Calculated properties

tetragonal La2Ni3RuSi4 [P-4m2], Pd_Ru, 1/4 substitution by AM05 (remark: doubtful: it includes the strain energy of another functional's geometry) => substitution energy -0.11 eV
hexagonal MoPt3Ru3Ta [P-6m2], Co_Pt, 1/9 substitution by DFT-r2SCAN => substitution energy 0.83 eV
tetragonal Au3V [I4/mmm], Ni_Au (site 1 of 2), 1/24 substitution by SevenNet-l3i5 (machine-learned potential) (remark: doubtful: it relaxed to a cell whose proportions differ from the given one's by over 8%) => substitution energy 0.00 eV
tetragonal FeIr6Ru [P4/mmm], Os_Fe, 1/4 substitution by MACE-MPA-0 (machine-learned potential) => substitution energy 0.25 eV
trigonal Au4Ga3Sb3 [P3m1], Ag_Au (site 3 of 4), 1/12 substitution by r2SCAN+SOC (remark: doubtful: it includes the strain energy of another functional's geometry) => substitution energy 0.68 eV
orthorhombic BaP10 [Cmc2_1], Pb_P (site 6 of 8), 1/60 substitution by r2SCAN+rVV10 => substitution energy 1.47 eV
cubic bismuth orthosilicate [I-43d], Ag_Si, 1/6 substitution by DFT (LDA) (remark: doubtful: it includes the strain energy of another functional's geometry) => substitution energy 10.97 eV
hexagonal Al5Ga [P-6m2], Cu_Ga, 1/4 substitution by DFT-HSE06 (remark: doubtful: it includes the strain energy of another functional's geometry) => substitution energy -0.04 eV
rhombohedral BBr2O3RbZn2 [R32], Hg_Zn, 1/8 substitution by r2SCAN+D3(BJ)-ATM => substitution energy 2.75 eV
rhombohedral In3Te4 [R-3m], Cl_Te (3-fold site), 1/16 substitution by rVV10 (remark: doubtful) => substitution energy -1.34 eV
trigonal N4Nb2WZr [P3m1], Ta_Nb (site 1 of 2), 1/8 substitution by r2SCAN+SOC (remark: doubtful: it includes the strain energy of another functional's geometry) => substitution energy 0.09 eV
tetragonal N4NbTa2Zr [P4mm], Hf_Zr, 1/4 substitution by MS-PBEl (remark: doubtful: it includes the strain energy of another functional's geometry) => substitution energy -0.07 eV